DFT results

Formula & Symmetry & Functional & Remark & Result \\
\hline
Ni$_{9}$Sr$_{2}$Sb & Cmmm & r2SCAN & the magnetic order is undecided & largest site-resolved magnetic moment 0.61 μB; μ_0M_s 0.17 T; absolute spin polarisation at the Fermi level 58 %; energy advantage of parallel spin alignment over the best alternative arrangement 0.0 meV per magnetic atom \\
Ni$_{2}$HgO$_{4}$ & I4$_{1}$/amd & r2SCAN+U+rVV10 & - & largest site-resolved magnetic moment 1.04 μB; μ_0M_s 0.00 T; energy advantage of parallel spin alignment over the best alternative arrangement -4 meV per magnetic atom \\